Simulation summary

ZnSnP$_2$ (zinc tin phosphide) (P$\bar{4}$m2) | r²SCAN | frequency of the most intense Raman mode: 336 cm^-1 | percentage share of the strongest Raman line in the spectrum's area: 46 | Raman efficiency dS/dΩ of the most intense line: 9000 ×10⁻⁹ per cm per sr | total Raman scattering efficiency S: 20000 ×10⁻⁹ per cm per sr | average electronic dielectric constant: 10.66 [experimental value: ZnSnP2 (sphalerite, F-43m): electronic permittivity 8.3]